| formula | space group | case | theory | remark | result | measured |
|---|---|---|---|---|---|---|
| Ni$_3$Zn | I4/mmm, no. 139 | - | optB86b-vdW | - | avg. Fermi velocity v$_F$ 1.942 10⁵ m/s; spin polarisation near the Fermi level -55.29 %; largest single-site spin moment (m$_{max}$) 0.411 μ_B | - |
| Si | I4/mmm, no. 139 | - | optB88-vdW | doubtful | avg. Fermi velocity v$_F$ 16.78 10⁵ m/s | - |
| ZnBi$_2$ | P$\bar{3}$m1, no. 164 | - | TPSS | - | avg. Fermi velocity v$_F$ 7.459 10⁵ m/s | - |
| EuPt | Cmcm | - | DFT-PBEsol | - | avg. Fermi velocity v$_F$ 0.529 10⁵ m/s; spin polarisation near the Fermi level 94.55 %; largest single-site spin moment (m$_{max}$) 6.462 μ_B | - |
| B19 WIr | - | uniaxial strain ε = +1.2% along [001] | DFT-PBEsol | doubtful | avg. Fermi velocity v$_F$ 5.382 10⁵ m/s | - |
| CoNi$_3$ | P$\bar{6}$m2, no. 187 | (0001) biaxial strain, ε$_∥$ = +1.5%, ε$_⊥$ = 0 | N12 | - | avg. Fermi velocity v$_F$ 2.194 10⁵ m/s; spin polarisation near the Fermi level -79.68 %; largest single-site spin moment (m$_{max}$) 1.645 μ_B; energy difference ΔE with respect to the unstrained lattice 6.343 meV atom⁻¹; average of the two in-plane principal stresses (tension taken as positive) 6.922 GPa | unstrained CoNi3 (Fm-3m): ordered moment 1.9 μB (for Co, neutron diffraction) |
| HgTe | P63/mmc | - | DFT-PBEsol | doubtful | avg. Fermi velocity v$_F$ 3.300 10⁵ m/s | - |
| Ru$_2$CuAl | P4/mmm, no. 123 | - | rSCAN | doubtful | avg. Fermi velocity v$_F$ 3.952 10⁵ m/s | - |
| L12 Ni$_3$Sn | - | uniaxial strain ε = +1.2% along [001] | MS-B86bl | - | avg. Fermi velocity v$_F$ 1.474 10⁵ m/s; energy difference ΔE with respect to the unstrained lattice 0.827 meV atom⁻¹; uniaxial normal stress (compression negative) 1.970 GPa | - |
| MgGa$_3$ | Pm$\bar{3}$m, no. 221 | - | DFT-PBEsol | doubtful | avg. Fermi velocity v$_F$ 12.22 10⁵ m/s | - |
| TaRh | P4/nmm, no. 129 | - | hybrid DFT (HSE06) | doubtful | avg. Fermi velocity v$_F$ 4.950 10⁵ m/s | - |
| gamma′-TiCo$_3$ | - | uniaxial strain ε = -1.5% along [111] | DFT-PBEsol | - | avg. Fermi velocity v$_F$ 2.446 10⁵ m/s | - |
| Eu$_2$PBr | R$\bar{3}$m, no. 166 | uniaxial strain ε = +2% along [11$\bar{2}$0] | DFT-PBEsol | - | avg. Fermi velocity v$_F$ 0.459 10⁵ m/s; spin polarisation near the Fermi level 95.56 %; largest single-site spin moment (m$_{max}$) 6.565 μ_B; energy difference ΔE with respect to the unstrained lattice 1.830 meV atom⁻¹; uniaxial normal stress (compression negative) 1.251 GPa | - |
| FeCoPtNi | Pmmm, no. 47 | under biaxial strain of +0.5% in the (001) plane | DFT-PBEsol | doubtful | avg. Fermi velocity v$_F$ 3.575 10⁵ m/s | - |
| L10 TiRh | - | - | TM | - | avg. Fermi velocity v$_F$ 3.461 10⁵ m/s | - |
| Ni$_2$AuZn | I4/mmm, no. 139 | under biaxial strain of -1.5% in the (001) plane | DFT (r2SCAN) | - | avg. Fermi velocity v$_F$ 3.265 10⁵ m/s; energy difference ΔE with respect to the unstrained lattice 1.700 meV atom⁻¹; average of the two in-plane principal stresses (tension taken as positive) -1.469 GPa | - |
| CdTa$_2$Mo | P4/mmm, no. 123 | at the lattice parameters of CdZr$_2$Mo | DFT-PBEsol | doubtful | avg. Fermi velocity v$_F$ 2.587 10⁵ m/s | - |
| Hf2GaC | R3m | at 2 GPa | WC | - | avg. Fermi velocity v$_F$ 5.828 10⁵ m/s | - |
| HfN | P6$_3$/mmc, no. 194 | - | DFT (r2SCAN) | doubtful | avg. Fermi velocity v$_F$ 5.092 10⁵ m/s | - |
| B2 MnPd | Pm$\bar{3}$m, no. 221 | under biaxial strain of -2% in the (111) plane | DFT-PBEsol | not the ground state; doubtful | avg. Fermi velocity v$_F$ 4.800 10⁵ m/s | - |
| PdAuGa2 | P4/mmm | - | hybrid DFT (HSE06) | doubtful | avg. Fermi velocity v$_F$ 11.68 10⁵ m/s | - |
| CaAl$_2$Sb | P4/mmm, no. 123 | at the lattice parameters of CaIn$_2$Sb | DFT (LDA) | doubtful | avg. Fermi velocity v$_F$ 6.943 10⁵ m/s | - |
| TiSe$_2$ | R$\bar{3}$m, no. 166 | - | r²SCAN+D3(BJ) | - | avg. Fermi velocity v$_F$ 3.548 10⁵ m/s | - |
| AsS | P6$_3$mc, no. 186 | - | mBEEF | - | avg. Fermi velocity v$_F$ 3.601 10⁵ m/s | - |